Computed values

* InSc3Y4N8 [No. 10], +2% [001] uniaxial strain, lateral dimensions fixed: DFT-PBE calculated Eg 0.37 eV
* SnSi2Ge3 [No. 44]: SevenNet-l3i5 (machine-learned potential) E_form 0.03 eV atom⁻¹
* Ag6MgCl8 [No. 225]: PBE0@PBE calculated Eg 3.41 eV
* BaSrHf2O6 [Fm-3m]: mBJ (remark: doubtful: the cell's symmetry or starting geometry may have kept it from a lower structure) calculated Eg 5.12 eV
* Au2NaN [No. 123]: MACE-MPA-0 (machine-learned potential) E_form 0.29 eV atom⁻¹
* MgMn7O12 [R-3]: DFT-r2SCAN net magnetization 1.35 μB/atom
* SnSi3Ge4 [No. 115], under uniaxial strain of -1.6% in the [001] direction: DFT-PBE (remark: doubtful: the gap is so narrow that the bands may be inverted) conduction-band effective mass 0.29 mₑ
* MoWN2 [No. 156]: PET-OMAD-S (machine-learned potential) lowest zone-center optical phonon frequency (negative if imaginary) 91.87 cm⁻¹
* SnSi7 [No. 156], (0001)-plane biaxial strain: +1%: DFT-PBEsol density of states N(E) averaged over approximately EF ± 0.2 eV 0.092 states/eV per atom, energy relative to the unstrained structure 2.395 meV/atom, average in-plane normal stress (+ tensile, − compressive) 1.835 GPa
* CoRh [No. 166], pressure: 4.5 GPa: DFT (LDA) net magnetization 0.64 μB/atom
* Mo4STe7 [No. 8]: rev-vdW-DF2 volume per atom 24.5 Å^3/atom
* Ti2NiCoO6 [No. 146], +1.5% [0001] uniaxial strain, lateral dimensions fixed: MACE-MPA-0 (machine-learned potential) energy relative to the unstrained structure 1.963 meV/atom, axial stress under uniaxial loading (tensile positive) 4.000 GPa
* aluminium nitride, +3.6% shear, axes [0001] and [1-100]: r2SCAN+D3(BJ)-ATM εs 8.1; vs observed: unstrained AlN (hexagonal, P63mc): static permittivity 8.5
* PdPt2 [Immm], on the lattice of PdNi2: DFT-PBEsol avg. NN distance rNN 2.542 Å, ⟨d⟩ from the Pt site to its 12 NNs 2.564 Å
* SrSi6N8 [No. 44]: MACE-MPA-0 (machine-learned potential) E_form -1.16 eV atom⁻¹
* aluminium: rSCAN (remark: doubtful) average vF 14.83 10⁵ m/s
* Ta3N5 [Imm2], +3% biaxial strain in the (001) plane, other dimensions held: GLLB-SC conduction-band effective mass 2.00 mₑ
* Sn2FeCuO6 [No. 146]: DFT-PBE crystallographic density Dx 6.274 g cm⁻³, avg. NN distance rNN 2.033 Å, lattice parameter a 5.381 Å, cell length c 14.34 Å, ⟨d⟩ from the Sn site to its 6 NNs 2.111 Å
* CdHgPBr [Pmm2], at 2 GPa: DFT-PBEsol conduction-band effective mass 0.15 mₑ
* MgSrO2 [No. 123]: DFT-PBEsol lowest zone-center optical phonon frequency (negative if imaginary) -228.5 cm⁻¹
* HgZnMg2STe3 [No. 25]: DFT-r2SCAN volume per atom 29.8 Å^3/atom
* natrite (disodium carbonate), under uniaxial strain of +3% in the [001] direction: DFT-PBEsol distance from C to its farthest first-shell neighbor 1.297 Å, average lateral strain -0.523 %
* dilithium manganese silicate [No. 42], (100)-plane biaxial strain: +1%: MACE-MPA-0 (machine-learned potential) energy relative to the unstrained structure 0.895 meV/atom, average in-plane normal stress (+ tensile, − compressive) 1.323 GPa
* MoWS6 [No. 38], (001)-plane biaxial strain: +4.5%: DFT-r2SCAN calculated Eg 0.00 eV